DFT results

Formula  Case  Method  Remark  Result
isolated slab with 2 metal-atom layers built from bulk ferroelectric Pca21 HfO₂ in the (111) orientation  polar direction c, 45 Å² surface cell with 1 H⁺ attached to the negative face and 1 OH⁻ to the positive face  r2SCAN+rVV10  not checked against measurements  surface energy σ (mean of both faces, relative to the crystal and free H2O at 0 K) 1.27 J/m²; formation energy relative to monoclinic P21/c bulk and gas-phase H₂O at 0 K 932.9 meV per cation; parent-crystal ΔE vs. bulk monoclinic (P21/c) 44.8 meV per cation; ΔE_rxn per pair of charges added to the faces (clean-slab reference, H₂O consumed, exothermic if negative) -1.885 eV
unsupported (011) nanosheet comprising 8 cationic layers of antipolar Pbca-Hf₀.₅Zr₀.₅O₂  indices based on a 10.0 × 5.2 × 5.1 Å unit cell, layered Hf/Zr ordering, bare surfaces  one-shot HSE06 on r2SCAN+rVV10 orbitals and geometries  not checked against measurements  surface energy σ (mean of both faces) 1.69 J/m²; energy with respect to the bulk monoclinic (P21/c) phase 536.7 meV per cation; parent-crystal ΔE vs. bulk monoclinic (P21/c) 54.8 meV per cation
substrate-free ZrO₂ film 8 cation layers thick, cut parallel to the (100) plane of the tetragonal P42/nmc crystal  orientation given for a 3.6 × 3.6 × 5.2 Å bulk cell, each surface carrying 3 adsorbed H₂O per 37 Å²  one-shot HSE06 on r2SCAN+rVV10 orbitals and geometries  the same calculation in r2SCAN+rVV10 missed its lab check  surface energy σ (mean of both faces, relative to the crystal and free H2O at 0 K) -0.13 J/m²